Computed values

crystal; space group; case; functional; average volume per atom [Å³/atom]
TaNbVO6; #8; parallel spins; DFT-PBEsol; 12